First-principles data

Y4Ir2Pd (space group R-3m), (0001) surface, 15.6 Å film by vdW-DF-C09 -> near-Fermi-level density of states (DOS, window half-width ≈ 0.2 eV) 0.588 states/eV per atom
AlPd₂Sr (space group P6₃/mmc) by GGA-PBEsol -> near-Fermi-level density of states (DOS, window half-width ≈ 0.2 eV) 0.438 states/eV per atom
Cu₂Pt₃Mo (space group P4/mmm) by vdW-DF -> near-Fermi-level density of states (DOS, window half-width ≈ 0.2 eV) 0.616 states/eV per atom
CaYCu2Ga4 (space group Amm2), (010) surface, 10.6 Å film by HSEsol -> near-Fermi-level density of states (DOS, window half-width ≈ 0.2 eV) 0.312 states/eV per atom
AlIr₂ZrCa (space group I-4m2), (100)-oriented surface, slab thickness = 8.4 Å by r²SCAN+SOC -> near-Fermi-level density of states (DOS, window half-width ≈ 0.2 eV) 0.518 states/eV per atom
AlGaIrCa (space group C2/m), (001)-oriented surface, slab thickness = 7.1 Å by vdW-DF-cx -> near-Fermi-level density of states (DOS, window half-width ≈ 0.2 eV) 0.541 states/eV per atom
PdRhAs, (10-10) slab, ~11 Å thick, indexed on the ordered crystal's axes, outermost Pd replaced by Cu by SOGGA -> near-Fermi-level density of states (DOS, window half-width ≈ 0.2 eV) 0.435 states/eV per atom
Al₂InIr₃ (space group P4/mmm), (110)-oriented surface, slab thickness = 10.5 Å by r²SCAN -> near-Fermi-level density of states (DOS, window half-width ≈ 0.2 eV) 0.425 states/eV per atom
TiPdIn, (10-10) film, about 8 Å thick, with Mg for the outermost In by TM -> near-Fermi-level density of states (DOS, window half-width ≈ 0.2 eV) 0.970 states/eV per atom
Ag₈Y₃, (001) slab, roughly 11 Å in thickness, corresponding to a {210} face of the cubic parent by HSE -> near-Fermi-level density of states (DOS, window half-width ≈ 0.2 eV) 0.382 states/eV per atom
TiNbVIr (space group F-43m), (110) surface, 8.7 Å film by HSE12s -> near-Fermi-level density of states (DOS, window half-width ≈ 0.2 eV) 0.617 states/eV per atom
SrLa5Ag6, (010) film, about 8 Å thick ({110} on the underlying cubic axes), with Cu for the outermost Ag by MS-PBEl -> near-Fermi-level density of states (DOS, window half-width ≈ 0.2 eV) 0.968 states/eV per atom
IrCr (space group P4/mmm), (101)-oriented surface, slab thickness = 4.3 Å by vdW-DF -> near-Fermi-level density of states (DOS, window half-width ≈ 0.2 eV) 0.991 states/eV per atom
InAuSc (space group P6₃/mmc), (10-10)-oriented surface, slab thickness = 8.3 Å by GGA-PBEsol -> near-Fermi-level density of states (DOS, window half-width ≈ 0.2 eV) 0.660 states/eV per atom
Ta₃CSe₃ (space group R-3), freestanding sheet, 1L nanosheet by rVV10 (remark: doubtful: the average over energy may be far from the value at the Fermi level itself, and can even change the other way) -> near-Fermi-level density of states (DOS, window half-width ≈ 0.2 eV) 0.430 states/eV per atom
auricupride (Cu₃Au) by WC -> near-Fermi-level density of states (DOS, window half-width ≈ 0.2 eV) 0.266 states/eV per atom, ⟨vF⟩ 8.551 10⁵ m/s